r²SCAN+D3(BJ) run on TiSn3S6Te2 (space group P3m1), S-site Cl (site 3 of 6), 1 in 24 finished: substitution energy = 0.0 eV